Calculated properties

compound & symmetry & system & method & remark & result \\
\hline
OH-terminated amorphous SiO$_2$ (4.1 OH nm⁻²) & - & etch step (*O)3SiCl + HCl(g) + H2O(g) → (*O)2SiCl2 + *OH + H2O(g) (HCl breaking the Si-O back bond, with H2O as the proton's relay), at the Si that starts bonded to O at 1.60, O at 1.62, O at 1.64 and Cl at 2.04 Å, whose 1.64 Å bond breaks, 1.45 nm² cell & r²SCAN+rVV10 & one patch of a glass that a learned potential made; one site of one small amorphous model; the reference surface relaxed to a lower form; the surface is metastable, as it has a lower form & highest occupied orbital energy ε$_{HOMO}$ of the slab relative to E$_{vac}$ (post-step, any volatile product removed) -8.29 eV; slab LUMO energy vs. vacuum after reaction, with any gas-phase product removed -2.09 eV; dipole moment change Δμ$_z$ per cell (z pointing out of the surface, after minus before the step, any volatile product removed) -0.04 e Å \\
interstitial O in amorphous In2O3 & - & at a site where it rests at charge 0 as a peroxide ion, with O bonded to In at 2.21 Å, In at 2.45 Å, In at 2.57 Å, and O bonded to In at 2.18 Å, In at 2.23 Å & DD-PBE0 & a learned potential made the glass; not checked against measurements, and a related check on crystals missed; a single hole may be bound too weakly; one site in one model; a lower form of another sort isn't counted & effective correlation energy U -1.25 eV \\
TiCl$_4$ adsorbed on hydroxylated β-Ga$_2$O$_3$(010) with 5.8 terminal OH and 5.8 bridging OH per nm² & - & coverage 0.73 per nm², intact & HSE06-D3//r²SCAN+rVV10 & not checked against measurements & adsorption energy, defined as E(adsorbate/surface) − E(surface) − E(free adsorbate) -1.96 eV \\
clean Mo(110) vs. a-Si$_3$N$_4$ bearing 4.3 NH$_2$/nm² and 4.3 NH/nm² & - & initial uptake of bis(ethylbenzene)molybdenum after the inhibitor acetic acid (100 Pa; a layer with a one-molecule gap in each cell wherever it stays), precursor at 10 Pa & transition-state theory on r²SCAN+rVV10 (no better than guessing on published processes) & this method missed its lab check on sticking probabilities; first steps on ideal surfaces, not a film's selectivity; one patch of a glass that a learned potential made; the slab has a lower form; this approach missed its lab check on selectivity; uptake on Si3N4 is rough & orders of magnitude by which uptake on Mo(110) is faster than on Si$_3$N$_4$ at 150 °C 18.8 \\
cubic Dy2O3 (dysprosium(III) oxide) & Ia-3 & substitutional indium impurity at the dysprosium site, at the 8a Wyckoff position with 6 O nearest neighbours, average distance 2.28 Å & HSE & the host's gap may be too narrow; 4f levels left out & (0/−2) level relative to the valence band maximum 4.92 eV; (0/−2) level's depth below the conduction band minimum 0.55 eV \\
dissociation of adsorbed SiHF$_3$ into adsorbed SiF$_3$ and H on Rh(211) & - & - & RPBE//rev-vdW-DF2 & the path may rise further; it probably has a faster way to split; only an estimate, as no saddle converged; the reactant is unbound in this method, so this means little; the top lies below the separated reactants or products & transition-state energy relative to the adsorbed reactant -0.04 eV \\
the gas-phase reaction TaF3 → TaF2 + F & - & - & PBE0-D3(BJ) & a ground state's spin is unsure & molar enthalpy of reaction at 298 K 601.9 kJ/mol; ΔrS at 298 K, 1 bar 146 J/(mol K) \\
GaAs & F-43m & Frank partial of vacancy type, Burgers vector 1/3⟨111⟩, line along ⟨110⟩, fault plane (111), core structure: 5/7 ring, with every atom fourfold, dipole array with cores 17 Å apart & r²SCAN & not checked against measurements; the cell has little or no gap, so it may not be converged & lower end of the bond-angle range at the As core 83 deg; maximum bond angle at the As core 139 deg \\
niobium-doped SnO$_2$ (P42/mnm) with [Nb_Sn] = 8.6×10²⁰ cm⁻³ (3.12% of that sublattice) & - & periodic array of neutral dopants, at the undoped r2SCAN lattice, no spin-orbit coupling & LAK on r²SCAN geometries & not checked against measurements; dopant states pin the Fermi level, so the carrier count is an estimate & Fermi energy measured from the bottom of the conduction band for rigid filling of the undoped host bands with as many electrons 0.545 eV; g(E$_F$) of the undoped host in the rigid-band model at equal electron concentration 8.1e+20 per eV per cm³ \\
amorphous InGaZnO_x (In/Ga/Zn molar ratio 1/1/4) & - & In atom (neighbours O at 2.10, 2.11, 2.12, 2.16 and 2.20 Å; nearest metal Zn at 3.03 Å; 5.16 Å from the defect) at an O vacancy (charge +1; the missing O was bonded to 1 In, 1 Ga and 2 Zn; nearest metals Ga at 1.8 Å, Zn at 2.0 Å, In at 2.5 Å, Zn at 2.6 Å and Ga at 3.2 Å) & r²SCAN & not checked against measurements; a learned potential made the glass; this method's Ga and In couplings were 30 to 70% too small in two measured radicals; the isotropic part lacks core polarization; this form is never the stable one in HSE06 & isotropic hyperfine interaction with the indium-115 nucleus 37.2 MHz; smallest-magnitude principal value of the ¹¹⁵In hyperfine tensor 36.0 MHz; principal hyperfine parameter A$_{ii}$ of ¹¹⁵In (second largest in magnitude) 36.2 MHz; ¹¹⁵In hyperfine coupling tensor principal component (largest in magnitude) 39.4 MHz \\
protolytic ligand substitution of RhCl(CO)$_2$(g) with HN(CH$_3$)$_2$(g) that produces Rh(N(CH$_3$)$_2$)(CO)$_2$(g) and releases HCl(g) & - & - & r²SCAN-D4//ωB97X-D3(BJ) & the same calculation in ωB97M-V missed its lab check on transition metals' reaction enthalpies & enthalpy change from reactants to products at 298 K 49.1 kJ/mol \\
Co2/Cu(111) & - & lowest flat-lying form & r²SCAN+rVV10 & - & closest Co···Co contact within the cluster 2.37 Å; minimum distance to surface Cu atoms 2.37 Å; net atomic charge summed over the cluster, Bader method 0.30 e; net Hirshfeld spin moment of the cluster 4.2 Bohr magnetons; cluster/support interaction energy with the isolated cluster kept at its adsorbed geometry (positive for attraction) 4.75 eV \\
amorphous In-Ga-Zn oxide (In:Ga:Zn = 4:1:1) & - & In atom (neighbours O at 2.17, 2.19, 2.19, 2.27, 2.29 and 2.33 Å; nearest metal Zn at 2.89 Å; 4.27 Å from the defect) at an O vacancy (charge +1; the missing O was bonded to 3 In; nearest metals In at 1.8 Å, In at 2.3 Å, In at 2.7 Å, In at 3.8 Å and In at 3.9 Å) & r²SCAN & a learned potential made the glass; it may ionize in a larger cell; this form is never the stable one in HSE06 & l = 0 component of the spin population in the atom's PAW augmentation sphere 0.009 electrons; l = 1 projected spin population in the atom's PAW augmentation sphere 0.001 electrons; atomic d spin population ρ$_d$ within the PAW radius 0.000 electrons \\
second intermediate in the aqueous cleavage of the Si-N bond of Si(NHSiH3)(NH2)2-NH2 (a cluster model of silicon nitride) by F⁻ & - & 3 further explicit waters, etchant at 1 mol/L, associative path; at this point: adduct & ωB97M-V/SMD//B3LYP-D4 & - & Si(central)–N(leaving) Wiberg index 0.43; IAO atomic charge at the Si centre 1.75 e; net atomic charge of the leaving N from IAO population analysis -0.79 e; Wiberg bond order (WBO) of the new silicon–fluorine bond 0.45 \\
polar orthorhombic (Pca21) Hf0.5Zr0.5O2 with Gd on 12.5% of the cation sites and compensating vacancies on 3.12% of the O sites & - & stress-free, one quasi-random Hf14Zr14Gd4O62 cell & GGA-PBEsol & not checked against measurements; 4f levels left out & calculated E$_{gap}$ (counting any defect levels) 3.72 eV \\
GaN (gallium nitride) & - & V$_\text{Ga}$–F$_\text{i}$ pair, charge -2, Cs symmetry, local vibrational mode: the only one, mainly a stretch of N-F & RPBE at r²SCAN's lattice & - & harmonic frequency ω 829 cm⁻¹ \\